compound	system	theory	remark	NQCC C_Q for ¹⁷O [MHz]
a-InGaZnO4 (low density, 4.75 g/cc)	O atom (bonded to 3 In; 3.19 Å from the defect) at interstitial H (charge -1; as H on metal; nearest metals Zn at 1.7 Å, In at 2.2 Å, In at 2.2 Å, Ga at 2.9 Å and In at 3.3 Å)	HSE06 on r²SCAN geometries	such values missed their lab check; a learned potential made the glass; usually not the lowest form at this charge; includes a lasting rearrangement of the glass	4.47